Simulation summary

PET-OMat-S (machine-learned potential) predicts that Al₃BP₃As [Pmm2] (remark: without LO-TO splitting) has a top optical phonon of 635 cm-1.

PET-OMAD-S (machine-learned potential) predicts that Al₃Ga₂Sb₂As₃ [Cm] (-0.5% (001) biaxial strain) (remark: without LO-TO splitting) has a top optical phonon of 348 cm-1.